DFT results

In1 K3 S3 [C2/m, No. 12]; DFT (r2SCAN); ΔE<sub>f</sub>: -1.3 eV/atom
Mn11 O12 [P4/nmm, No. 129]; r2SCAN+U; ΔE<sub>f</sub>: -2.0 eV/atom
Cu1 Pd3 Rh1 Sc5 [P4/nmm, No. 129]; DFT (r2SCAN); ΔE<sub>f</sub>: -0.8 eV/atom
Ir1 Zn1 [P-6m2, No. 187]; DFT (PBEsol); ΔE<sub>f</sub>: -0.2 eV/atom
Lu4 N14 O3 Si9 [Cm, No. 8]; DFT (r2SCAN); ΔE<sub>f</sub>: -1.7 eV/atom
Al2 Mo3 O12 [Pbcn, No. 60]; DFT (r2SCAN); ΔE<sub>f</sub>: -2.5 eV/atom
Ba2 Nd1 O6 Sb1 [R-3, No. 148]; DFT (r2SCAN); ΔE<sub>f</sub>: -2.9 eV/atom
ThSnAsN [P-3m1], no spin; r2SCAN+rVV10; ΔE<sub>f</sub>: -1.2 eV/atom